r2SCAN gives Ba4Pd2Ag5 [P2/m] an E_f of -0.32 eV/atom. r2SCAN gives SrNiRhAs2 [No. 129] an E_f of -0.80 eV/atom. r2SCAN gives BaCu2Sn [No. 166] an E_f of -0.29 eV/atom. r2SCAN gives Hf2Co2Ga [No. 71] an E_f of -0.39 eV/atom. r2SCAN gives Ti2RhPd [No. 123] an E_f of -0.67 eV/atom. r2SCAN gives Sc8Co2Ru [C2/m] an E_f of -0.21 eV/atom. r2SCAN+U gives Ba6ZnMn2Cl6F12 [No. 147] an E_f of -3.38 eV/atom. r2SCAN gives Ti4VGe3 [No. 140] an E_f of -0.69 eV/atom.